a free-standing (111) film of 2 cation layers cut from monoclinic (P21/c) HfO2, bare by r2SCAN+rVV10 (remark: this method missed its lab check) → change from the bulk in the spacing between cation layers 1 and 2 (counted from the surface, mean of both faces) -1.2 %